Calculated properties

Formula  Space group  Case  Method  Adhesion work with the aluminum (111) surface predicted by a machine-learned interatomic potential on its own optimized geometry, without DFT optimization [J/m^2]  Ratio of work of adhesion to work of cohesion for the interface with Al(111) (relaxed and evaluated with a machine-learning interatomic potential, without DFT relaxation)
Mg3ZnTe4  P-43m  partner: Al(111)  a learned potential, on a structure that it relaxed and DFT didn't  0.48  0.22